Computed values

SrMnGa2Ge (space group P4/nmm) by r²SCAN → highest magnetic moment on any atom 3.90 Bohr magnetons, μ_0M 0.00 T, abs((N_↑ − N_↓)/(N_↑ + N_↓)) at E_F 0.0 %, FM stabilisation energy against the most favourable competing order -231 meV per magnetic atom